DFT results

adatom of oxygen on the NbSi<sub>2</sub>(10-12) surface terminated by silicon atoms, oxygen in the energetically favored site, area density 1.0 nm⁻² by BEEF-vdW on rescaled rev-vdW-DF2 geometries (remark: the same calculation in rev-vdW-DF2 missed its lab check on pure metals) -> energy of adsorption per O atom from H<sub>2</sub>O gas with release of H<sub>2</sub> gas (negative for an exothermic process) -1.40 eV
monoclinic Ga<sub>2</sub>O<sub>3</sub>, H<sub>i</sub>–Fe<sub>Ga</sub> pair, charge +1, spin 5/2, on the Ga site with 6 O at a mean 2.00 Å, about Cs symmetry, nucleus: Fe with 6 O at 1.92 to 2.16 Å, part of the defect and with the most spin by DD-PBE0 on HSE06 geometries -> Voronoi spin population of the atom 4.307 electrons
HNEtMe adsorbed on bare C54-TiSi2(001), non-dissociative adsorption, θ = 0.64 nm⁻² by r2SCAN+rVV10 (remark: not checked against measurements; the thin slab distorts; the surface is metastable, as it has a lower form) -> E<sub>ads</sub> (negative for stable adsorption) -1.45 eV
gaseous WCp⁻, triplet, anion of: (cyclopentadienyl)tungsten by ωB97X-D3(BJ) (remark: a ground state's spin is unsure) -> E<sub>ZPE</sub> 2.218 eV
amorphous indium gallium zinc oxide with an atomic ratio of In:Ga:Zn = 5:1:3, O atom (bonded to 1 Ga and 2 Zn; 3.26 Å from the defect) at an O vacancy holding one H (charge +1; as H on metal; the missing O was bonded to 2 In and 2 Zn; nearest metals Zn at 1.7 Å, In at 2.5 Å, In at 2.7 Å, Zn at 2.8 Å and Ga at 3.1 Å) by LAK on r2SCAN geometries (remark: such values missed their lab check; a learned potential made the glass; includes a lasting rearrangement of the glass) -> NQCC C_Q for ¹⁷O 4.40 MHz
gaseous NiF(dmamp)⁺, doublet, cation of: (1-dimethylamino-2-methyl-2-propoxo)fluoronickel by r2SCAN-D4//ωB97X-D3(BJ) -> electronic spin-state splitting E<sub>quartet</sub> − E<sub>doublet</sub> 0.87 eV
amorphous SiO<sub>2</sub> (1.4 free OH per nm²), ligand transfer O* + NbCl5 → O-NbCl4* + Cl*, which hands Cl to a top Si atom (originally bonded to 4 O), A = 1.45 nm² per surface cell by RPBE//r2SCAN+rVV10 (remark: not checked against measurements; one patch of a glass that a learned potential made; the site is in a strained three-membered ring; the surface is metastable, as it has a lower form) -> adsorption energy E<sub>ads</sub> prior to reaction, with negative values for exothermic adsorption 0.14 eV, reaction energy from the separated reactants to the product -0.24 eV
gas-phase HOBr fragmenting into BrO and atomic hydrogen by ωB97M-V//ωB97X-D3(BJ) (remark: not checked against measurements) -> bond dissociation energy (BDE) at 0 K 4.10 eV
wurtzite Al0.75Sc0.25N with La on 8.33% of the cation sites, (0001) film at +3% biaxial strain, one quasi-random Al32Sc12La4N48 cell, single domain by PBEsol (remark: not checked against measurements) -> 33 component of the piezoelectric stress tensor e 3.42 C/m², 31 component of the piezoelectric stress tensor e -0.69 C/m², 15 component of the piezoelectric stress tensor e -0.26 C/m², clamped-film piezoelectric coefficient e<sub>31</sub>,f -3.36 C/m²
gas-phase reaction Hf(NHMe)(NMe2)3 → Hf(NMe2)3 + NHMe by a collision-limit estimate on CCSD(T)//PBE0-D3(BJ) (remark: not checked against measurements) -> maximum possible log10 k∞ at 200 °C, k∞ in s⁻¹ -27.0, maximum possible log10 k∞ at 300 °C, k∞ in s⁻¹ -19.0, maximum possible log10 k∞ at 400 °C, k∞ in s⁻¹ -13.4
dissociation of adsorbed C<sub>2</sub>H<sub>2</sub> into 2 adsorbed CH on Rh(111) with 6.0 preadsorbed CO per nm², lateral cell area: 1.01 nm² by r2SCAN+rVV10//rev-vdW-DF2 (remark: the same calculation in rev-vdW-DF2 missed its lab check on clean surfaces' barriers; any barrier to entering the layer is left out; the slab's lower magnetic state isn't used) -> E<sub>TS</sub> − E(gas-phase reactant) -2.41 eV
aqueous cleavage of the Si-N bond of Si(NH2)2F-NHSiH3 (a cluster model of silicon nitride) by water (helped by acetic acid), with 3 extra explicit water molecules and 1 M etchant, via an associative route by ωB97M-V/C-PCM//B3LYP-D4 (remark: this method missed its lab check; the change with temperature is unreliable; probably overstates the barrier, as another protonated group would leave first; ωB97M-V's Si-N barriers are far below those from measured etch rates) -> per-bond log10 TST rate (rate in s⁻¹) for 1 M etchant at T = 80 °C 6.0
otherwise clean Si(001)-2×1, with its top layer of Ge, reaction H* + H* → H2(g) (recombinative desorption) at neighbouring atoms of two dimers in one row (Ge-H and Ge-H), 2.36 nm² cell by r2SCAN+rVV10 (remark: a state with two lone dangling bonds may have a lower, spin-polarized form) -> zero-point vibrational contribution to the energy of reaction to the separated products -0.14 eV
gas-phase negative ion formation via e⁻ + ClF<sub>5</sub> → ClF<sub>4</sub> + F⁻ by r2SCAN-D4//ωB97X-D3(BJ) (remark: not checked against measurements) -> thermochemical onset at 0 K -1.57 eV
Ru(0001) (clean surface), reaction Hf(NEtMe)4 → C12H31HfN4* + H* (by C-H scission; Hf(NEtMe)4 = tetrakis(ethylmethylamido)hafnium) at a full inhibitor layer of aniline (bound by aniline → C6H6N* + ½ H2; 1.9 per nm²), less one molecule per cell,, supercell area 1.57 nm², p<sub>gas</sub> = 10 Pa by transition-state theory on r2SCAN+rVV10 (remark: not checked against measurements; assumes that the H is carried off; with estimated vibrations) -> log10 of the net rate per site in s⁻¹ at 150 °C, for this reaction in the absence of competing ones 4.1, log10 of the net rate per site in s⁻¹ at 250 °C, for this reaction in the absence of competing ones 4.1, log10 of the net rate per site in s⁻¹ at 350 °C, for this reaction in the absence of competing ones 4.0
amorphous HfO2 with 6.7 OH per nm², surface Hf atom (bonded to 6 O, and to F of the adsorbate; 3.1 Å below the adsorbate-free surface's top heavy atom) beside reacted XeF2 (split into Xe (with no bond to the surface) and 2 × F (on Hf)), coverage 0.84 per nm² by HSE06 ΔSCF on r2SCAN+rVV10 geometries (remark: its lab check passed, but had no case like this; one small patch, and a learned potential made the glass; its calibration, in a metal, may not carry over; other products may be lower; less sure for a transition metal in a compound) -> BE(Hf 4f7/2) relative to E<sub>vac</sub> of the surface prior to adsorption (single-line experimental calibration) 20.69 eV